At the hybrid DFT (HSE06) level, interstitial H near the interface of SiO2 with the polar 4H-SiC faces, (0001) and (000-1) (3.1 Å into the amorphous SiO2 from interface 2, the C face, (000-1), of 4H-SiC against SiO2, bonded to 1 O at charge +1, bonded to 1 O at charge -1, Fermi level at the VBM of 4H-SiC, against H2 molecules) (remark: one site in one model; its rebonding leaves an atom further out short of a bond; the H stays a proton, with its electrons on the stack's own atoms; not checked against measurements) shows an E_form(q = 0) of -1.20 eV and an E_form(q = -1) of 0.73 eV.
At the rev-vdW-DF2 level, CHCCHCH2CHC/Pt(111) (remark: this method missed its lab check) shows an energy of formation from CH4(g) and H2(g) of 5.73 eV.
According to optB88-vdW//rev-vdW-DF2, Hf(NH)Cl2/HfN(100) with mixed Hf/N termination (remark: the same calculation in rev-vdW-DF2 missed its lab check) has an E_form using solid Hf and HCl, NH3 and H2 gases as references of -6.18 eV.
According to optB88-vdW//rev-vdW-DF2, cyclo[C(O)CHCH2CHCHCHCHCH] adsorbed on Rh(100) (remark: the same calculation in rev-vdW-DF2 missed its lab check) has a reaction energy to form it from the gases H2O, CH4 and H2 of 6.33 eV.
At the rev-vdW-DF2 level, CH3CH2O on the methylcyclopentadienyl-modified Ru(0001) slab (initial MeCp surface density 1.9 per nm²) (1.59 nm² of surface per periodic cell) (remark: this method missed its lab check on clean surfaces) shows a reaction energy to form it from the gases CH4, H2O and H2 of 0.81 eV.
According to RPBE//rev-vdW-DF2, atomic H adsorbed on Al-terminated Al3Ti(110) precovered with 15.0 F per nm² (1.4 nm² cell) (remark: the same calculation in rev-vdW-DF2 missed its lab check on clean surfaces; the surface itself rearranges; the layer has a lower arrangement that the search missed; may include a further rebuilding of the surface) has a formation energy relative to H2(g) of -0.29 eV and an adsorption energy relative to that on the clean surface (positive = destabilized) of -0.31 eV.
At the rev-vdW-DF2 level, CH2C(CH2)NH2 adsorbed on Al/Cu-terminated η2-CuAl(001) (axes b < c < a) (remark: this method missed its lab check) shows a reaction energy to form it from the gases CH4, NH3 and H2 of 1.75 eV.
According to rev-vdW-DF2, SiH2CH3 adsorbed on Si-terminated Mo3Si(110) precovered with 8.9 Cl per nm² (1.35 nm² cell) (remark: this method missed its lab check on clean surfaces; the layer rearranges into a higher form than its reference, and a lower one may exist) has a reaction energy to form it from the gases CH4, SiH4 and H2 of 0.74 eV and an adsorption energy relative to that on the clean surface (positive = destabilized) of 1.81 eV.
According to rev-vdW-DF2, CHCHCH on the Ni-terminated (100) surface of δ-Ni2Si (axes b < a < c) bearing 15.3 Si atoms per nm² (1.05 nm² of surface per periodic cell) (remark: this method missed its lab check on clean surfaces) has an energy of formation from CH4(g) and H2(g) of 2.98 eV and an adsorption energy relative to that on the clean surface (positive = destabilized) of -0.19 eV.
According to DFT (r2SCAN), interstitial H near the interface of HfO2/SiO2 on Si(001) (model 2) (0.6 Å into the Si from interface 4, the lower (001) face of Si against SiO2, bonded to 1 O at charge +1, bonded to 1 Hf + 1 Si at charge -1, Fermi level at the VBM of Si, against H2 molecules) (remark: one site in one model; its depth differs with its charge; not checked against measurements) has an E_form(q = +1) of 0.07 eV and an E_form(q = -1) of 1.37 eV.
According to RPBE//rev-vdW-DF2, SiC(CH3)(NCH3)2/Ni(111) (remark: the same calculation in rev-vdW-DF2 missed its lab check; some starts fell apart, so it may be short-lived) has a formation energy referenced to gas-phase CH4, NH3, SiH4 and H2 of 6.73 eV.
According to RPBE//rev-vdW-DF2, CH3CH2CH2CH/RuAl(110) with mixed Al/Ru termination (remark: the same calculation in rev-vdW-DF2 missed its lab check; some starts fell apart, so it may be short-lived) has an energy of formation from CH4(g) and H2(g) of 3.52 eV.
According to rev-vdW-DF2, NH2 adsorbed on Ir(111) precovered with 1.9 (Cp) per nm² (1.61 nm² cell) (remark: this method missed its lab check on clean surfaces; the layer rearranges into a lower form than its reference) has an energy of formation from NH3(g) and H2(g) of -0.21 eV.
According to hybrid DFT (HSE06), an O vacancy near the interface of amorphous La2O3 on amorphous HfO2 (5.4 Å into the amorphous HfO2 from interface 1, at a site bonded to 3 Hf, Fermi level at the VBM of amorphous La2O3, against O2 molecules) (remark: one site in one model; not converged with the cell's size; not checked against measurements) has an E_form(q = +1) of 2.38 eV.
According to r2SCAN+rVV10//rev-vdW-DF2, Ti(CH3)Cp adsorbed on Si/Ti-terminated Ti5Si3(0001) (remark: the same calculation in rev-vdW-DF2 missed its lab check; run without spin, with rev-vdW-DF2's change with spin added; the program warned about an electronic state) has an energy of formation from Ti(s), CH4(g) and H2(g) of 3.83 eV.
According to optB88-vdW//rev-vdW-DF2, atomic H adsorbed on Ru/Si-terminated CsCl-type RuSi(110) precovered with 16.5 Ru per nm² (0.97 nm² of surface per periodic cell) (remark: the same calculation in rev-vdW-DF2 missed its lab check on clean surfaces; the program warned about an electronic state) has a formation energy relative to H2(g) of -0.61 eV and an adsorption energy relative to that on the clean surface (positive = destabilized) of -0.42 eV.
According to DFT (r2SCAN), interstitial O near the interface of SiO2 with Al0.25Ga0.75N of either polarity (0.3 Å into the amorphous SiO2 from interface 2, the N face, (000-1), of Al0.25Ga0.75N against SiO2, bonded to 1 Ga + 1 O + 1 Si at charge +2, bonded to 1 Ga + 1 Si at charge -2, Fermi level at the VBM of Al0.25Ga0.75N, against O2 molecules) (remark: one site in one model; not converged with the cell's size; an unsure charge correction; its depth differs with its charge; not checked against measurements) has an E_form(q = -2) of 3.23 eV.
At the hybrid DFT (HSE06) level, interstitial H in amorphous In-Ga-Sn-Zn oxide (In:Ga:Sn:Zn = 2:1:1:2) (mean over sites, Fermi level at the conduction band minimum, against ½H2) (remark: a learned potential made the glass; not checked against measurements; some of its traps are shallow in r2SCAN, and may ionise in a larger cell) shows an E_form, charge state -1 of 0.81 eV.
According to RPBE//rev-vdW-DF2, SiH2I on the Ni-precovered (7.8 atoms nm⁻²), Ni/Si-terminated NiSi(111) surface (1.16 nm² of surface per periodic cell) (remark: the same calculation in rev-vdW-DF2 missed its lab check on clean surfaces; a bond is so stretched that an adsorbate may be little more than its pieces) has a reaction energy to form it from the gases SiH4, HI and H2 of -2.33 eV and an adsorption energy relative to that on the clean surface (positive = destabilized) of -1.17 eV.
At the DFT (r2SCAN) level, an interstitial O defect in the near-interface region of an amorphous Al2O3/bixbyite In2O3(001) stack (0.4 Å into the amorphous Al2O3 from interface 2, bonded to 2 Al + 1 In at charge +2, bonded to 4 Al at charge -2, Fermi level at the VBM of bixbyite In2O3, against O2 molecules) (remark: one site in one model; the defect moves or rebonds away from this site; its depth differs with its charge; not checked against measurements) shows an E_form(q = +1) of 0.73 eV and an E_form(q = -1) of 2.61 eV.
At the optB88-vdW//rev-vdW-DF2 level, BOC(CH3)(CHC(CH3)(O)) adsorbed on the Mo(111) surface (remark: the same calculation in rev-vdW-DF2 missed its lab check) shows a formation energy referenced to gas-phase BH3, H2O, CH4 and H2 of 1.23 eV.
According to RPBE//rev-vdW-DF2, SiH2CH3 adsorbed on Si-terminated MnP-type RhSi(011) (axes b < a < c) precovered with 8.8 Cl per nm² (1.58 nm² of surface per periodic cell) (remark: the same calculation in rev-vdW-DF2 missed its lab check on clean surfaces) has a reaction energy to form it from the gases CH4, SiH4 and H2 of 0.76 eV and an adsorption energy relative to that on the clean surface (positive = destabilized) of 1.00 eV.
According to DFT (r2SCAN), Ta on Hf's site near the interface of amorphous HfO2 on amorphous SiO2 (0.1 Å into the amorphous HfO2 from interface 2, at a site bonded to 7 O, Fermi level at the VBM of amorphous HfO2, against bcc Ta and hcp Hf) (remark: one site in one model; includes a wider rearrangement of the stack; not checked against measurements) has an E_form(q = +1) of -0.30 eV, an E_form(q = 0) of 3.31 eV and an E_form(q = -1) of 6.50 eV.
According to HISS, a Si vacancy defect near the (001) Si/Al2O3 interface (3.0 Å into the Si from interface 2, the lower (001) face of Si against Al2O3, at a site bonded to 4 Si, Fermi level at the VBM of Si, against Si) (remark: one site in one model; includes a wider rearrangement of the stack; not converged with the cell's size; an unsure charge correction; not checked against measurements) has an E_form(q = -4) of 9.90 eV.